First-principles data

4H-silicon carbide, Be–Mg defect pair (Be_Si–Mg_Si), 4H polytype, charge 0, spin 1, on the hexagonal site of Si and the hexagonal site of Si, about C1 symmetry; hybrid DFT (HSE06) (remark: may be spin-contaminated); summed spin population Σρ(Be): -0.03 electrons; summed spin population Σρ(C): 1.85 electrons; summed spin population Σρ(Mg): 0.14 electrons; summed spin population Σρ(Si): 0.04 electrons
carbon (C) (Fd-3m), Be–S defect pair (Be_C–S_C), net charge -1, electron spin 1/2, roughly Cs local symmetry; PBEsol on HSE06 geometries; summed spin population Σρ(Be): 0.01 electrons; summed spin population Σρ(C): 0.78 electrons; summed spin population Σρ(S): 0.21 electrons
silicon (Si), interstitial Be, S = 1/2 center, net charge +1, point symmetry ~D3d; hybrid DFT (HSE06); summed spin population Σρ(Be): 0.36 electrons; summed spin population Σρ(Si): 0.64 electrons